First-principles data

crystal & space group & method & calculated E$_g$ [eV] \\
\hline
Ag$_3$B$_6$O$_{10}$I & Pnma, #62 & r²SCAN & 3.0 \\
Na₂PuBr₅ & Cmcm, no. 63 & HSE & 3.5 \\
AlMnLiH$_6$ & P2$_1$/c, #14 & HSE & 2.7 \\
Ga$_6$Ba$_5$O$_{14}$ & Cmc2$_1$, #36 & HSE & 4.6 \\
Zr$_3$SeCl$_7$ & P3m1, #156 & r2SCAN+rVV10 & 0.7 \\
CuBi$_2$KS$_4$ & Cmc2$_1$, #36 & r²SCAN & 0.9 \\
Cu$_2$PbRbF$_8$ & I-4, #82 & HSE & 0.1 \\
AlFeO$_3$ & Pnma, #62 & HSE & 3.7 \\
Ta$_4$BTe$_8$ & Pbam, #55 & HSE & 0.0 \\
VTaS$_4$ & P2/m, #10 & HSE & 0.0 \\
K2PtO2 & Cmc21 & HSE & 3.5 \\
ScAg$_2$KCl$_6$ & R3, #146 & HSE & 4.1 \\